Calculated properties

Q: What does PBE+SOC give for a (110) slab of CsCl-type potassium iodide (6.1 Å thick film)?
A: The ionization energy is 4.71 eV.
As measured, KI (Fm-3m) has an ionisation energy of 7.19 eV (photoelectric threshold).

Task: estimate the PBEsol result for a (11-20) slab of RbSrCO3F (P-6m2) (5.3 Å thick film).
Answer: ionization energy 5.21 eV

Task: estimate the LAK result for a (11-20) slab of calcium carbodiimide (CaCN2) (R-3m) (7.4 Å thick film).
Answer: ionization energy 4.75 eV

Q: What does revPBE give for a (11-20) slab of GaAlBAs3 (P3m1) (3.8 Å thick film)?
A: The ionization energy is 5.41 eV.